Computed values

compound; symmetry; case; theory; surface formation energy [J m-2]
MgCd2ZnO4; Imma; (110) surface; r2SCAN meta-GGA; 0.79
Ca9Ge2S8; P2; (001) facet; r2SCAN meta-GGA; 0.50
rock-salt CrN; Fm-3m; (100) surface; r2SCAN meta-GGA; 1.77
FePd7; I4/mmm; (112) facet; r2SCAN meta-GGA; 1.76